We ran BEEF-vdW on LaCuRuGe2 (F222, no. 22) and found that its DOS near E_F (about ±0.4 eV) is 0.812 states/eV per atom.
We ran r²SCAN on a neutral native F interstitial (F_i) in Cs2IrFCl5 (I4mm, no. 107) (36-atom cell) and found that its net magnetic moment of the simulation cell (spin only) is 2.993 Bohr magnetons and its largest single-site spin moment (m_max) is 0.562 Bohr magnetons.
When the (110) surface of NbNi (P4/mmm, no. 123) (13.4 Å film) is calculated with HSE06, the theoretical band-gap energy is 0.00 eV.
We ran HSE06 on copper indium telluride (Fdd2, no. 43) and found that its theoretical band-gap energy is 1.03 eV. In the lab, CuInTe2 (chalcopyrite, I-42d) shows a band gap of 0.95 eV (298 K).
We ran PBEsol on Nb3V4Sn2 (P-3m1) and found that its cell volume per atom is 16.0 Å³/atom.
When the (001) surface of NpN (Fm-3m) (19.2 Å film) is calculated with LDA, the surface energy is 1.85 J/m^2.
When Y2NiPdAs2 (Pmc21) is calculated with SevenNet-l3i5 (machine-learned potential), the formation energy from the elements is -1.13 eV atom⁻¹.
When a Co substitutional on Mn (CoMn) in TaMnIrRh (I-4m2, no. 119) (1 in 8) is calculated with PBEsol, the cell parameter a is 3.907 angstrom, the unit cell dimension c is 7.427 angstrom, the mean dopant–neighbour distance over the 12 closest atoms is 2.692 angstrom and the relative change in volume per atom is -0.148 %.
We ran HSE06 on the (100) surface of VHfTaO6 (P42nm) (9.5 Å film) and found that its IP is 6.69 eV.
We ran PBEsol on WSnS3Te (Imm2, no. 44) and found that its formation energy from the elements is -0.39 eV atom⁻¹.
When the (001) surface of Ta2MoO6 (P42/mnm) (17.0 Å film) is calculated with HSE06 (remark: doubtful: the cell isn't fully relaxed), the theoretical band-gap energy is 0.00 eV.
When a Ni substitutional on Nb (NiNb) in CuAu-type NbIr (1 in 16) is calculated with PBEsol (remark: doubtful), the substitutional energy is 0.55 eV.
We ran PBEsol+DMFT on zircon lutetium orthovanadate and found that its largest long-lived d-shell local moment in the paramagnetic state is 0.000 Bohr magnetons and its largest unscreened (instantaneous) d-shell local moment is 1.475 Bohr magnetons.
We ran r2SCAN+SOC on Sc3PtZn3Si2 (P-62m) (remark: doubtful: it includes the strain energy of another functional's geometry) and found that its formation energy from the elements is -0.82 eV atom⁻¹.
We ran rev-vdW-DF2 on CdHg5O6 (P-1, no. 2) and found that its formation energy from the elements is -0.51 eV atom⁻¹.
We ran HSE06 on Pt substituting for Zr in rock-salt ZrN (Fm-3m) (1 in 27) and found that its DOS near E_F (about ±0.4 eV) is 0.229 states/eV per atom.